When the reaction MoO2Cl2 → MoO2Cl* + Cl* at a full inhibitor layer of phenylphosphonic acid (bound by PhPO3H2 → PC6H6O3* + ½ H2; 2.0 per nm²) on clean Mo(110) (1.54 nm² cell) is calculated with r2SCAN+rVV10 (remark: an unconfirmed saddle; other bonds change too), the shorter reacting Mo-Cl distance at the transition state is 2.55 angstrom, the TS Mo···Cl distance, longer reacting contact is 2.99 angstrom and the d(Mo–Mo) of the reacting atoms at the TS is 2.76 angstrom.
We ran transition-state theory on optB88-vdW//r2SCAN+rVV10 on the reaction [C6H6N]* + Ru(tmm)(CO)3 → [C6H6N]Ru(tmm)(CO)2* + CO (Ru(tmm)(CO)3 = tricarbonyl(trimethylenemethane)ruthenium) at a full inhibitor layer of aniline (bound by aniline → C6H6N* + ½ H2; 3.0 per nm²) on clean Rh(111) (0.99 nm² cell, gas at 10 Pa) (remark: not checked against measurements; an unconfirmed saddle; its electronic state is in doubt; r2SCAN+rVV10's magnetism here may be an artefact; with estimated vibrations) and found that its log₁₀ of the net reaction rate per surface site (s⁻¹) at 150 °C, side reactions ignored is -12.5, its log₁₀ of the net reaction rate per surface site (s⁻¹) at 250 °C, side reactions ignored is -10.6 and its log₁₀ of the net reaction rate per surface site (s⁻¹) at 350 °C, side reactions ignored is -9.2.